Simulation summary

Task: estimate the AM05 result for MgZn5Te6 (P3m1).
Answer: hole conductivity effective mass (directional harmonic mean) 0.249 m0

Task: estimate the r2SCAN result for tetragonal InLiHf2 (P4/mmm).
Answer: density of states N(E) averaged over approximately E_F ± 0.2 eV 0.432 states/eV per atom, mean Fermi speed 3.558 10⁵ m/s, free-carrier plasma energy averaged over all directions 3.010 eV, intraband plasma frequency ω_p (E ∥ ab) 3.041 eV, intraband plasma frequency ω_p (E ∥ c) 2.949 eV and bulk resistivity × MFP, directional mean 23.65 10⁻¹⁶ Ω m²

Q: What does rVV10 give for monoclinic Mn2PbI6 (C2/m) (remark: doubtful)?
A: The hole conductivity effective mass (directional harmonic mean) is 1.365 m0.

Q: What does PBEsol give for orthorhombic ZnHgBeTe3 (Imm2)?
A: The minimum optical phonon frequency ω_min at the Γ point (imaginary modes negative) is 29.11 cm⁻¹.

Q: What does LDA give for orthorhombic Pt6NbTa2Mg3 (Cmmm)?
A: The atomic volume is 15.4 A^3/atom.

Q: What does PET-MAD-S 1.6+D3(BJ) (machine-learned potential) give for Sc4In2GaN7 (R3m)?
A: The isotropic shear modulus μ (Hill approximation) is 126.3 GPa, the Hill Young's modulus E_H is 315.9 GPa, the elastic modulus C11 is 403.5 GPa, the elastic modulus C12 is 133.4 GPa, the elastic modulus C13 is 101.4 GPa and the elastic modulus C33 is 421.0 GPa.

Q: What does LDA give for tetragonal NiPtCo2Mo2 (P4/mmm)?
A: The theoretical band gap is 0.00 eV.

Q: What does HSE06 give for rhombohedral HgCd5SSe5 (R3) (remark: without LO-TO splitting)?
A: The highest-frequency Γ mode without LO–TO splitting is 257 cm⁻¹.